Calculated properties

Calculations on a C atom (in C11H20O2; bonded to 3 H and C; one of 6 alike) of reacted 2,2,6,6-tetramethyl-3,5-heptanedione (enol) (turned into C12H23O2 (with CH3 from the slab, on Si)) on amorphous SiO2 with 4.1 Si-CH3 per nm² (coverage 0.34 per nm²) with HSE06 ΔSCF on r2SCAN+rVV10 geometries (remark: its lab check passed, but had no case like this; one small patch, and a learned potential made the glass; other products may be lower) yield a C 1s binding energy (referenced to the vacuum level of the adsorbate-free surface, calibrated to one measured line) of 289.30 eV.
Calculations on a surface O atom (bonded to H and Ga, and to Zn of the adsorbate; donating an H bond to O; 0.2 Å above the adsorbate-free surface's top heavy atom) beside intact adsorbed ZnMe2 on OH-terminated amorphous InGaZnO$_{4}$ (6.9 OH nm⁻²) (coverage 0.86 per nm²) with r2SCAN on r2SCAN+rVV10 geometries (remark: one small patch, and a learned potential made the glass; the surface is metastable, as it has a lower form) yield an atoms-in-molecules (AIM) charge on O in the ground state of -1.30 e and a q$_{Bader}$(O) with the core hole (hole charge included) of -0.81 e.
With PBEsol ΔSCF on r2SCAN+rVV10 geometries, we obtain for a W atom (in F4W; bonded to 4 F, and to 2 Si of the surface) of reacted WF6 (split into F4W (on Si and Ti), F (on Si and Ti) and F (on Ti)) on bare C54-TiSi2(001) (coverage 0.64 per nm²) (remark: its lab check passed, but had no case like this; the thin slab distorts; the surface is metastable, as it has a lower form; its calibration, in a metal, may not carry over; other products may be lower; less sure for a transition metal in a compound) an E$_{B}$(W 4f7/2) (E$_{F}$ = 0, calibrated to one experimental line) of 32.77 eV.
Calculations on adsorbed CH$_{3}$CNHC on Rh(111) with rev-vdW-DF2 yield an adsorbate net charge from Bader charge analysis of -0.18 e, a work function change upon adsorption at one adsorbate per 1.01 nm² of -1.15 eV and a highest harmonic vibrational frequency of the adsorbate of 3338 1/cm.
With LAK ΔSCF on r2SCAN geometries, we obtain for a Hf atom (bonded to 6 O at 1.99 to 2.24 Å and 1 Cl at 2.90 Å; bonded to the added Cl; 3.0 Å into the amorphous HfO2 from the electrode's outer plane) at Cl on N's site (in the electrode's outer plane) in a stack of sandwich of non-crystalline HfO$_{2}$ between TiN(001) slabs (oxygen content raised by 5.2 atoms per nm²) (remark: atoms' shifts narrowly missed their lab check; one small model of the interface; the stack has a lower, rebuilt form; includes a wider rearrangement of the stack; atoms move off their sites; the oxide's binding energies are probably too high) a Hf 4f core-level shift relative to the free HfF$_{4}$ molecule (solid BE from E$_{F}$, molecular BE from E$_{vac}$) of -8.28 eV.
Calculations on SiGe:In (F-43m, N_In = 8.7×10²⁰ cm⁻³, 3.7% of Si sites) (ordered alloy, periodic array of neutral dopants, at the undoped r2SCAN lattice, no spin-orbit coupling) with HSE06 on r2SCAN geometries (remark: this method missed its lab check) yield an optical effective mass of the undoped host at the same hole concentration in the rigid-band approximation of 0.329 m_0 and a rigid-band unscreened plasma energy of the pristine host at equal hole density of 1.91 eV.
Calculations on the reaction Mo(C6H6)2* → Mo(C6H6)* + C6H6* on Mo(110) precovered with 4.6 NH per nm² (1.75 nm² cell) with optB88-vdW//rev-vdW-DF2 (remark: the same calculation in rev-vdW-DF2 missed its lab check on clean surfaces' barriers; the saddle is mainly another motion than the bond's breaking) yield a barrier height from the adsorbed reactant to the transition state of 1.07 eV.
With HSE06 + transition-state theory with r2SCAN prefactors, we obtain for H interstitial in 1:3:6 (In:Ga:Zn) amorphous In-Ga-Zn oxide (154-atom sample no. 5) (remark: a learned potential made the glass; the activation energy is too high, to judge by measurements) a common logarithm of the defect's diffusion coefficient in cm² s⁻¹, charge state +1, 100 °C of -17.3, a common logarithm of the defect's diffusion coefficient in cm² s⁻¹, charge state +1, 200 °C of -14.2, a common logarithm of the defect's diffusion coefficient in cm² s⁻¹, charge state +1, 300 °C of -12.1 and a common logarithm of the defect's diffusion coefficient in cm² s⁻¹, charge state +1, 400 °C of -10.6.
With r2SCAN+rVV10//rev-vdW-DF2, we obtain for surface-bound Al(CH$_{3}$CH(CH$_{2}$)CH$_{3}$)F$_{2}$ on Al$_{3}$Ta (110), Al-terminated (remark: the same calculation in rev-vdW-DF2 missed its lab check on binding energies) an adsorption Gibbs free energy ΔG$_{ads}$(T, p) at T = 200 °C and p = 10 Pa, harmonic approximation of -1.14 eV, an adsorption Gibbs free energy ΔG$_{ads}$(T, p) at T = 300 °C and p = 10 Pa, harmonic approximation of -0.85 eV and an adsorption Gibbs free energy ΔG$_{ads}$(T, p) at T = 400 °C and p = 10 Pa, harmonic approximation of -0.56 eV.
With ωB97X-D3(BJ), we obtain for gaseous BClI2⁻ (doublet, anion of: chlorodiiodoborane) a harmonic vibrational frequency of mode 1 of 6 (ascending order) of 100 1/cm, a harmonic vibrational frequency of mode 2 of 6 (ascending order) of 147 1/cm, a harmonic vibrational frequency of mode 3 of 6 (ascending order) of 212 1/cm, a harmonic vibrational frequency of mode 4 of 6 (ascending order) of 373 1/cm, a harmonic vibrational frequency of mode 5 of 6 (ascending order) of 568 1/cm and a harmonic vibrational frequency of mode 6 of 6 (ascending order) of 719 1/cm.
Calculations on HCl adsorbed on hydroxylated monoclinic ZrO2(-111), with 2.3 terminal OH, 2.3 bridging OH and 2.3 H2O per nm² (coverage 0.75 per nm², reacted: split into Cl (on Zr) and H (on O), 1 Cl-H bond opened) with r2SCAN+rVV10 (remark: not checked against measurements; other products may be lower) yield a reaction energy for chemisorption from the gas, with reaction at the surface (negative = exothermic) of -1.74 eV.
With HSE06 on r2SCAN geometries, we obtain for an In atom (bonded to 6 O; 2.68 Å from the defect) at an O vacancy holding two H (charge 0; as two H on metals; the missing O was bonded to 2 Ga and 1 Zn; nearest metals Ga at 1.7 Å, Zn at 2.0 Å, Ga at 2.0 Å, Ga at 3.1 Å and In at 3.4 Å) in amorphous mixed oxide of indium, gallium and zinc in the atomic proportions 1:3:2 (remark: such values missed their lab check, which had only other elements; a learned potential made the glass) a ¹¹⁵In NMR quadrupolar coupling parameter C_Q of 335 MHz.
Calculations on an inhibitor layer of pivalic acid (bound by tBuCOOH + OH* → C5H9O2* + H2O) on amorphous Al2O3 with 7.2 OH per nm² (1.11 nm² cell) with HSE06-D3(BJ)//r2SCAN+rVV10 (remark: r2SCAN+rVV10 missed its lab check on layers' densities and losses; one patch of a glass that a learned potential made; the slab has a lower form) yield an incremental reaction energy per molecule from 0 to 0.9 molecules per nm² of -1.01 eV, an incremental reaction energy per molecule from 0.9 to 1.8 molecules per nm² of -0.75 eV, an incremental reaction energy per molecule from 1.8 to 2.7 molecules per nm² of -0.48 eV, an incremental reaction energy per molecule from 2.7 to 3.6 molecules per nm² of -0.12 eV and an incremental reaction energy per molecule from 3.6 to 4.5 molecules per nm² of 2.23 eV.
Calculations on Ge-O bond breaking by H$_{3}$PO$_{4}$(aq) in GeO$_{2}$ modeled as a Ge(OH)F$_{2}$-OGe(OH)$_{3}$ cluster (3 further explicit waters, etchant at 1 mol/L, associative path) with ωB97M-V/SMD//B3LYP-D4 (remark: this method missed its lab check) yield a ΔE$_{elec}$ of the reactant complex vs. separated reactants of -67.9 kJ/mol, a TS1 electronic energy relative to the free reactants (Ge-O bond forms) of -62.8 kJ/mol, an electronic energy of adduct IM1 with respect to the separated reactants of -100.2 kJ/mol, a TS2 electronic energy referenced to the free reactants (Ge-O bond-forming step) of -76.8 kJ/mol, an electronic energy of the adduct intermediate IM2 with respect to the separated reactants of -101.9 kJ/mol and an electronic energy of the hydrogen-transfer transition state (TS3) referenced to the infinitely separated reactants of -79.1 kJ/mol.
With r2SCAN, we obtain for Lu on Al's site paired with one Al vacancy in Al3Lu [Pm-3m] (remark: not checked against measurements) a ΔV$_{m}$ of 8.2 Å^3, a Vineyard prefactor of 10 THz and a magnitude of the imaginary frequency at the saddle point of 3.3 THz.
With LC-ωPBE-D3(BJ)/SMD//B3LYP-D4 with no outer waters and a literature proton hydration energy, we obtain for the dissociation of [Ga(C$_{4}$H$_{5}$O$_{6}$)(H$_{2}$O)$_{5}$]²⁺ into [Ga(C$_{4}$H$_{4}$O$_{6}$)(H$_{2}$O)$_{4}$]⁺, H$_{2}$O and H⁺ in water (ligand, in any protonation state: L-tartrate) (remark: the same calculation in ωB97M-V/SMD missed its lab check; the method's mean absolute error on like measurements is 4.1 log units) a −log₁₀ K$_{a}$ (T = 25 °C) of -4.8.
With r2SCAN, we obtain for V_O + S near the interface of a-HfO$_{2}$ on a-InGa$_{3}$Zn$_{2}$O$_{8}$ (0.7 Å into the amorphous InGa3Zn2O8 from interface 1) (remark: one site in one model; one charge is only metastable; the glass itself may hold the carrier; includes a wider rearrangement of the stack; the same calculation in HSE06 missed its lab check) an E$_{t}$ − E$_{v}$ (+2/+1), a-InGa$_{3}$Zn$_{2}$O$_{8}$ of 2.05 eV.
With PBE0-D3(BJ)/SMD//B3LYP-D4 with no outer waters, we obtain for the aqueous equilibrium [Fe(H2O)6]³⁺ + C5H5N ⇌ [Fe(C5H5N)(H2O)5]³⁺ + H2O (ligand, in any protonation state: pyridine) (remark: the same calculation in ωB97M-V/SMD missed its lab check; the method's mean absolute error on like measurements is 8.8 log units) a log10 of the stability constant at 25 °C of 4.1.
Calculations on the band of the Ga-H stretch of GaH bonded to three N (one mode per cell) at the reacting site after the step H2(g) → H* + H* (at an adatom and the nearest rest atom (bare Ga and bare Ga)) on clean GaN(0001)-2×2 with Ga adatoms (1.0 nm² cell) with r2SCAN+rVV10 (remark: the product may have lower forms) yield an average length of the stretching bonds of 1.551 Å and a bond-parallel Cartesian force constant k$_{∥}$ between the two bonded atoms of 12.8 eV/Å².
With r2SCAN+rVV10, we obtain for wurtzite ZnO with Be on 50% of the cation sites (stress-free, one quasi-random Zn24Be24O48 cell) a Zn effective coordination number of 4.0, an average bond distance of Zn to its bonded neighbors of 1.941 Å, a Be effective coordination number of 3.9, an average bond distance of Be to its bonded neighbors of 1.679 Å, an O effective coordination number of 3.3 and an average bond distance of O to its bonded neighbors of 1.756 Å.
With r2SCAN+rVV10, we obtain for Co_6 cluster supported on a WSe$_{2}$ monolayer (lowest heaped or upright form) a closest Co···Co contact within the cluster of 2.27 Å, a shortest bond length to surface Se of 2.26 Å, a q$_{B}$(cluster) of 0.67 e, a μ$_{spin}$(cluster), Hirshfeld of 10.3 μ_B and an E$_{adh}$ (vs. isolated cluster at its as-adsorbed geometry, positive if bound) of 3.26 eV.
With transition-state theory on r2SCAN+rVV10, we obtain for the reaction AsH3(g) → AsH2* + H* (dissociative adsorption; AsH2 goes to the Si adatom and H to the Si rest atom) at an adatom and the nearest rest atom (bare Si and bare Si) on clean Si(111)-2×2 with adatoms (1.54 nm² cell) (remark: this method missed its lab check on barriers) a common logarithm of the barrier-crossing frequency per free site, in s⁻¹, from the gas at 1 Torr and 400 °C of 3.5, a common logarithm of the barrier-crossing frequency per free site, in s⁻¹, from the gas at 1 Torr and 600 °C of 3.2, a common logarithm of the barrier-crossing frequency per free site, in s⁻¹, from the gas at 1 Torr and 800 °C of 3.1 and a common logarithm of the barrier-crossing frequency per free site, in s⁻¹, from the gas at 1 Torr and 1000 °C of 3.0.
With scalar-relativistic PBE0, we obtain for the helium–tungsten neutral-atom pair in isolation (lowest electronic state found, spin-unrestricted) (remark: unlike r2SCAN's) a net number of unpaired spins at a separation of 0.6 Å of 0.00, a net number of unpaired spins at a separation of 0.7 Å of 0.00, a net number of unpaired spins at a separation of 0.8 Å of 0.00 and a net number of unpaired spins at a separation of 0.9 Å of 0.00.
Calculations on Si dangling bond with two Si and one O back bonds near the Si(001)/HfO$_{2}$ interface (0.6 Å into the Si from interface 2, the lower (001) face of Si against HfO2, total charge 0, reaction: Si-H + H′2 → Si-H′ + HH′) with r2SCAN (remark: one path at one site in one model; the products have a lower arrangement; the same calculation in HSE06 missed its lab check) yield an E$_{TS}$ − E$_{FS}$ of 1.34 eV.